When gaseous Ta(OH)2 (name: dihydroxotantalum) is calculated with binary-encounter-Bethe (BEB) theory on G0W0 levels//ωB97X-D3(BJ) (remark: not checked against measurements; a ground state's spin is unsure), the total EI cross section (8 eV) is 0.422 Å², the total EI cross section (10 eV) is 1.45 Å², the total EI cross section (12 eV) is 2.31 Å², the total EI cross section (15 eV) is 3.78 Å², the total EI cross section (20 eV) is 5.88 Å² and the total EI cross section (30 eV) is 8.39 Å².
When a Nb atom (bonded to 5 Cl, and to O of the surface) of intact adsorbed NbCl5 on HfO₂(1̄11) (monoclinic, hydroxylated, 2.3 terminal OH nm⁻² + 2.3 bridging OH nm⁻²) (adsorbed at a surface density of 0.76 × 10¹⁴ per cm²) is calculated with r2SCAN ΔSCF on r2SCAN+rVV10 geometries (remark: not checked against measurements; a bond of the surface opens; less sure, as electrons probably drifted into a level that the hole pulls down; less sure for a transition metal in a compound), the Nb 3d5/2 XPS peak shift in binding energy, referenced to Nb with 5 bonded Cl neighbours in NbCl₅ vapour is -1.97 eV and the screening contribution to the Nb 3d5/2 binding energy shift with respect to Nb bound to 5 Cl atoms in gaseous NbCl₅ is -1.37 eV.
When an O atom (bonded to 3 Ga; 3.53 Å from the defect) at interstitial H (charge +1; as a hydroxyl; nearest metals Zn at 2.3 Å, Ga at 2.4 Å, Ga at 2.9 Å, Zn at 3.0 Å and Ga at 3.1 Å) in amorphous gallium-zinc oxide (2:1 Ga:Zn) is calculated with HSE06 on r2SCAN geometries (remark: such values missed their lab check; a learned potential made the glass; includes a lasting rearrangement of the glass), the C_Q (e²qQ/h) of ¹⁷O is 7.02 MHz.
When an O atom (bonded to C and Si) of intact adsorbed Si(OEt)4 on clean, distorted cubic TaN(100) surface (adsorbed at a surface density of 0.65 × 10¹⁴ per cm²) is calculated with r2SCAN on r2SCAN+rVV10 geometries (remark: the thin slab distorts; the surface is metastable, as it has a lower form), the ground-state Bader charge of O is -1.39 e.
When a surface Zr atom (bonded to 6 O, and to O of the adsorbate; 1.6 Å below the adsorbate-free surface's top heavy atom) beside adsorbed atomic O on hydroxylated monoclinic ZrO₂(1̄11) surface (4.5 bridging OH/nm²) (adsorbed at a surface density of 0.75 × 10¹⁴ per cm²) is calculated with HSE06 ΔSCF on r2SCAN+rVV10 geometries (remark: its lab check passed, but had no case like this; its calibration, in a metal, may not carry over; a bond of the surface opens; less sure for a transition metal in a compound), the binding energy Eb of the zirconium 3d5/2 level with respect to the vacuum level of the surface without adsorbates (calibrated to one measured line) is 186.08 eV.
We ran PBEsol on HSE06 geometries on a copper substitutional on hafnium in hafnon (HfSiO₄) (charge -2, spin 1/2, about C2v symmetry, nucleus: Si with 4 O at 1.62 to 1.64 Å, 3.51 Å from the atom with the most spin, mean of 2 alike) and found that its net unpaired spin inside the atomic Voronoi polyhedron is 0.004 electrons.
We ran HSE06 ΔSCF on r2SCAN+rVV10 geometries on a C atom (bonded to 2 H and 2 C; one of 2 alike) of intact adsorbed Ru(EtCp)2 on clean Ge(100)-p(2×2) with buckled dimers (adsorbed at a surface density of 0.78 × 10¹⁴ per cm²) (remark: its lab check passed, but had no case like this; partly dissociated, with a bond stretched by over 18%) and found that its binding energy Eb of the carbon 1s level with respect to the vacuum level of the surface without adsorbates (calibrated to one measured line) is 290.13 eV.
When Lu-doped tetragonal (P42/nmc) HfO₂ with Lu on 6.25% of cation sites and compensating vacancies on 1.56% of O sites (lattice-matched to the polar phase's (001) plane under +2% biaxial strain, own minimum-energy orientation, cation disorder from a single Hf₃₀Lu₂O₆₃ SQS) is calculated with LDA (remark: the same calculation in r2SCAN+rVV10 missed its lab check; the tetragonal cell is distorted, and is tetragonal only on average), the mean static k value at fixed strain is 26.5, the strain-clamped static relative permittivity normal to the film, fourfold axis perpendicular to the film normal is 26.5, the lowest principal static κ at fixed strain is 17.8, the intermediate principal component of the static permittivity tensor (clamped) is 26.5 and the largest eigenvalue of the static dielectric tensor at fixed strain is 35.2.
When SiGe oxide etching by OH⁻(aq) (cluster Ge(OH)₃-OSiH₃, Ge-O bond broken) (associative pathway, 6 additional explicit waters, etchant concentration 1 mol/L) is calculated with PBE0-D3(BJ)/SMD//B3LYP-D4 (remark: this method missed its lab check; the change with temperature is unreliable), the lg(k/s⁻¹) per bond from Eyring theory at 80 °C and c(etchant) = 1 mol/L is 7.9.
We ran rev-vdW-DF2 on r2SCAN+rVV10 geometries on the reaction Si-O + CH3OH → Si-OCH3 + H-O of one molecule with one Si-O bond in organosilicate glass (SiCOH) with CH2 as a quarter of its bridges (modelled as Si32C16O48H32) (at one 1.64 Å bond picked for a low transition state, with the attacked Si bonded to 3 O and 1 C, and the leaving O to 2 Si at an angle of 131° to the bond) (remark: barely checked against measurements; the glass is a bond-switching model; probably about 0.2 eV too low, to judge by coupled cluster on molecules; the highest of 2 saddles) and found that its energy of the transition state with respect to the separated reactants (free molecule and glass) is 0.78 eV and its energy barrier relative to the most stable pre-reaction complex at the bond is 1.34 eV.
We ran r2SCAN ΔSCF on a defect pair of a silicon substitutional on hafnium and a tantalum substitutional on hafnium in ordered Hf₀.₅Zr₀.₅O₂ [Pc] (polar orthorhombic phase, Hf and Zr in alternate (001) planes, charge +1, atom: Si with 4 O at 1.65 to 1.70 Å, part of the defect) (remark: such values missed their lab check; the frozen core may make Si's shifts 10 to 20% too large) and found that its Si 2p core-level binding energy shift relative to substitutional Si on the Hf site in charge state 0 is -0.05 eV, its initial-state Si 2p binding-energy shift with respect to the Si_Hf defect with charge 0 is 0.04 eV and its final-state component of the Si 2p CLS (vs. Si_Hf with q = 0) is -0.09 eV.
We ran r2SCAN+rVV10 on a C atom (bonded to 3 H and C) of intact adsorbed acetic acid on clean (11̄02)-oriented α-Al₂O₃ surface (adsorbed at a surface density of 0.82 × 10¹⁴ per cm²) (remark: at best metastable, as a reacted form is lower) and found that its C–H bond length is 1.09 Å, its length of the C–C bond is 1.50 Å and its vertical position with respect to the top non-H surface atom prior to adsorption is 2.6 Å.
When tetragonal P42/nmc ZrO₂ with Ce substituting 6.25% of the cations (lattice-matched to the polar phase's (111) plane under +1% biaxial strain, own minimum-energy orientation, cation disorder from a single Zr₃₀Ce₂O₆₄ SQS) is calculated with r2SCAN+rVV10 (remark: this method missed its lab check), the ΔE vs. polar Pca21 film is 15.9 meV per formula unit.
When a Ti atom (bonded to 5 N at 2.11 to 2.16 Å and 1 Si at 2.78 Å; 1.9 Å from the defect's centre; in the electrode's outer plane) at an O vacancy (1.9 Å into the amorphous SiO2 from the electrode's outer plane) in a stack of TiN(001)/a-SiO₂/TiN(001) MIM structure with 1.7 added oxygen atoms per nm² is calculated with LAK ΔSCF on r2SCAN geometries (remark: atoms' shifts narrowly missed their lab check; one small model of the interface), the Fermi-level-referenced Ti 2p3/2 binding energy (calibrated with one measured line) is 455.33 eV and the Ti 2p binding energy shift with respect to the average peak position within the electrode without the defect is 0.36 eV.
When a Ga atom (neighbours O at 1.84, 1.89, 1.89, 1.93 and 2.23 Å; nearest metal Ga at 2.86 Å; 3.77 Å from the defect) at an O vacancy (charge +2; the missing O was bonded to 3 Ga; nearest metals Ga at 2.1 Å, Ga at 2.6 Å, Ga at 2.7 Å, Ga at 2.9 Å and Ga at 3.8 Å) in amorphous gallium-zinc oxide (5:1 Ga:Zn) is calculated with r2SCAN (remark: such values missed their lab check; a learned potential made the glass; includes a lasting rearrangement of the glass), the ⁷¹Ga quadrupole coupling constant (C_Q) is -14.8 MHz and the EFG asymmetry parameter η is 0.70.
We ran PBEsol ΔSCF on r2SCAN+rVV10 geometries on a C atom (in C9H21O3Ti; bonded to H, O and 2 C; one of 3 alike) of the adsorbed product of the step O-SiMe3* + Ti(OiPr)4 → O-Ti(OiPr)3* + SiMe3(OiPr) (earlier: SiMe3(NMe2) binds at O-H and loses NMe2 as HNMe2) on α-cristobalite SiO₂(101) with 4.9 Q³ silanols/nm² (adsorbed at a surface density of 0.61 × 10¹⁴ per cm²) (remark: not checked against measurements; the product may have lower forms) and found that its core-level C 1s binding-energy shift (relative to C bonded to H, O and 2 C in gaseous Ti(OiPr)4) is 0.36 eV.